Calculated properties

HSE run on Tl3HoS3 in P21/m (remark: 4f levels left out) finished: calculated minimum direct band gap = 2.33 eV
HSE run on Sr3Hf2O7 in Ccce finished: calculated minimum direct band gap = 5.73 eV
HSE run on HgCd2Te3 in Cc finished: calculated minimum direct band gap = 0.95 eV, ρ_calc = 6.33 g/cm3, energy above the convex hull of competing phases = 3 meV per atom
HSE run on Sr2Bi2S5 in P-3m1 finished: calculated minimum direct band gap = 1.69 eV, calculated band-gap energy (incl. SOC) = 1.05 eV
HSE run on sodium iodate in R3m finished: calculated minimum direct band gap = 3.47 eV
HSEsol run on Rb3AuSn4 in Pmmn finished: calculated minimum direct band gap = 0.99 eV, calculated band-gap energy (incl. SOC) = 0.87 eV, ρ_calc = 5.04 g/cm3, energy above the convex hull of competing phases = -37 meV per atom
HSE run on Ag2Zn(CO3)2 in R-3 finished: calculated minimum direct band gap = 3.58 eV
HSE run on ZnHfN2 in P3m1 finished: calculated minimum direct band gap = 3.73 eV